First-principles data

1. polar orthorhombic (Pca21) ZrO2 with Mg on 9.38% of the cation sites and compensating vacancies on 4.69% of the O sites, stress-free, one quasi-random Zr29Mg3O61 cell, uniform polarization reversal with oxygen crossing the cation planes, through Pbcm: r2SCAN+rVV10 (remark: a more distorted form of the stress-free polar phase is lower) volume per cation site at the transition state 33.04 Å3, calculated electronic band gap (at the transition state) 3.57 eV
2. HfO2 (Pca2₁) doped with Si at 6.25% of the cation sublattice, on a (111) polar-phase template at -1% epitaxial strain, in its own energetically favored orientation, one Hf30Si2O64 quasirandom configuration: r2SCAN+rVV10 cell volume per cation 32.73 Å3, mean anion polar displacement (fluorite reference) 0.204 angstrom, average in-plane stress (positive = tensile, negative = compressive) -3.3 GPa
3. antipolar Pbca ZrO2 co-doped with 3.12% Ta on the cation sublattice and 1.56% N on the anion sublattice, zero external stress, random alloy modelled by one Zr31TaO63N SQS: r2SCAN+rVV10 cell volume per cation 33.57 Å3
4. cubic rock salt Ga0.75Sc0.25N:O (O on 12.5% of anion sites) with compensating cation vacancies on 4.17% of cation sites, zero external stress, random alloy modelled by one Ga34Sc12N42O6 SQS: r2SCAN+rVV10 cell volume per cation 19.71 Å3
5. Sc/Nb co-substituted Pca2₁ ZrO2 (Sc on 3.12% of cation sites, Nb on 3.12% of cation sites), zero external stress, random alloy modelled by one Zr30ScNbO64 SQS: r2SCAN+rVV10 cell volume per cation 33.77 Å3, mean anion polar displacement (fluorite reference) 0.288 angstrom
6. Pb:Hf0.5Zr0.5O2 in the antipolar Pbca phase, 6.25 cation% Pb, with compensating V_O on 3.12% of O sites, zero external stress, random alloy modelled by one Hf15Zr15Pb2O62 SQS: r2SCAN+rVV10 cell volume per cation 33.60 Å3
7. t-phase Hf0.5Zr0.5O2 (P42/nmc) with 12.5% Sb (cation-site basis) and 3.12% compensating O vacancies (O-site basis), zero external stress, random alloy modelled by one Hf14Zr14Sb4O62 SQS: r2SCAN+rVV10 (remark: the tetragonal cell is distorted, and is tetragonal only on average) cell volume per cation 34.02 Å3
8. Hf0.5Zr0.5O2 in the antipolar Pbca structure with a cation-site Ti doping level of 6.25%, on a (111) polar-phase template at +1% epitaxial strain, in its own energetically favored orientation, one Hf15Zr15Ti2O64 quasirandom configuration: r2SCAN+rVV10 cell volume per cation 33.43 Å3, average in-plane stress (positive = tensile, negative = compressive) 5.2 GPa
9. vacancy-compensated Ga-doped Pca2₁ Hf0.5Zr0.5O2, Ga on 6.25% of cation sites and vacancies on 1.56% of O sites, (001) film, +2% biaxial strain, one Hf15Zr15Ga2O63 SQS: r2SCAN+rVV10 cell volume per cation 34.31 Å3, mean anion polar displacement (fluorite reference) 0.223 angstrom, average in-plane stress (positive = tensile, negative = compressive) 7.5 GPa
10. sphalerite-structure ZnO:Be (33.3 at.% of cations), zero external stress, random alloy modelled by one Zn32Be16O48 SQS: r2SCAN+rVV10 cell volume per cation 19.63 Å3
11. polar orthorhombic (Pca21) ZrO2 with Ti on 25% of the cation sites, stress-free, one quasi-random Zr24Ti8O64 cell, uniform polarization reversal with the polar and spacer layers swapping roles: r2SCAN+rVV10 volume per cation site at the transition state 34.74 Å3, calculated electronic band gap (at the transition state) 3.60 eV
12. polar orthorhombic (Pca21) HfO2, (001) film at -3% biaxial strain, lowest unconstrained path found for polarization reversal in 32 formula units: r2SCAN+rVV10 volume per cation site at the transition state 31.83 Å3, calculated electronic band gap (at the transition state) 4.93 eV
13. wurtzite GaN with 33.3% Mg and 16.7% Nb on the cation sublattice, unstressed, one Ga24Mg16Nb8N48 SQS, +P to −P along the lowest unconstrained path located, 48 f.u. switched: r2SCAN+rVV10 volume per cation site at the transition state 24.89 Å3, c/a ratio at the transition state 1.587, calculated electronic band gap (at the transition state) 1.70 eV
14. tetragonal HfO2 (P42/nmc) whose O sites are 3.12% vacant, uncompensated, Hf32O62 supercell in its lowest-energy orientation, clamped to the -2% biaxially strained (001) plane of the polar phase: r2SCAN+rVV10 cell volume per cation 32.66 Å3, average in-plane stress (positive = tensile, negative = compressive) -2.3 GPa
15. zb-AlN:Mg,Zr with Mg on 25% and Zr on 25% of cation sites, zero external stress, random alloy modelled by one Al24Mg12Zr12N48 SQS: r2SCAN+rVV10 cell volume per cation 24.36 Å3
16. Hf0.5Zr0.5O2 in the polar orthorhombic Pca2_1 structure with Ga replacing 6.25% and Sc replacing 6.25% of the cations, charge-balanced by vacancies on 3.12% of the O sites, unstressed, one Hf14Zr14Ga2Sc2O62 SQS, +P to −P along the lowest unconstrained path located, 32 f.u. switched: r2SCAN+rVV10 (remark: a more distorted form of the stress-free polar phase is lower) volume per cation site at the transition state 33.23 Å3, calculated electronic band gap (at the transition state) 3.86 eV